Computed values

## Rh3S8 in R-3
optB88-vdW results
DOS within ~0.4 eV of E_F: 0.351 states/eV per atom

## zinc-blende InSb, In-site Ti, 1 out of 16
GGA-PBEsol results
remark: doubtful
substitution energy: 0.86 eV